Calculated properties

[DFT-PBEsol] Ti2In2N (space group R-3m), (11-20) surface plane, 7.8 Å thick film: surface energy γ = 1.50 J m-2
[DFT (r2SCAN)] UNi4In (space group F-43m), Pb on the In site, on 1 of 4 sublattice sites (remark: doubtful: the cells may be in different spin or electronic states, so their differences needn't come from the stated change): spin polarisation near the Fermi level = 46.36 %, total magnetization of the cell = 1.679 Bohr magnetons